Calculated properties

a Si dangling bond (backed by two N and one O) near the interface of Si2N2O on Si(001), 3.4 Å into the amorphous Si2N2O from interface 2, total charge 0, reaction: Si-H + H2O → Si-OH + H2 by r2SCAN+rVV10 (remark: one path at one site in one model; not checked against measurements) → reactant-state energy measured from the neutral passivated site and a gas-phase H2O molecule at infinite separation 0.07 eV, transition-state energy ETS referenced to the isolated neutral passivated dangling bond and H2O(g) 1.82 eV, final-state energy EFS measured from the neutral passivated site and gas-phase H2O at infinite separation -0.47 eV
decomposition step of surface-bound cyclic C(CHCH)CCHCHCH to cyclic C(CHC)CCHCHCH plus adsorbed H on Rh(211) by rev-vdW-DF2 (remark: this method missed its lab check) → activation energy from the adsorbed reactant 0.60 eV
a free-standing (10-10) film of 6 cation layers cut from wurtzite (P63mc) AlN, at +2% biaxial strain, bare by one-shot HSE06 on r2SCAN+rVV10 orbitals and geometries (remark: not checked against measurements; the k-mesh can miss a band edge) → electron affinity E_vac − EC (bulk EC, avg. of both faces) 1.59 eV
CHCCHC/Cu(111) by rev-vdW-DF2 → minimum bond length from adsorbed-species carbon to surface copper 1.92 angstrom, largest C-C bond length inside the adsorbate 1.42 angstrom, C-H bond length of the adsorbed species 1.10 angstrom